Computed values

compound	symmetry	functional	result
Er2GeI2	R-3m	the study of doping limits (r2SCAN+rVV10, against HSE06's band edges)	n-type doping limit below the conduction-band bottom -1.82 eV; p-type doping limit above the valence-band top -0.21 eV
(NH4)6Rb3Mg7Ru2F27	R-3	the study of doping limits (r2SCAN, against HSE06's band edges)	n-type doping limit below the conduction-band bottom 3.78 eV
CaGeO3 garnet	-	the study of doping limits (r2SCAN, against HSE06's band edges)	n-type doping limit below the conduction-band bottom 0.24 eV; p-type doping limit above the valence-band top 1.91 eV
Zn4Ta2O9	P-3c1	the study of doping limits (r2SCAN, against HSE06's band edges)	n-type doping limit below the conduction-band bottom 0.96 eV; p-type doping limit above the valence-band top 1.66 eV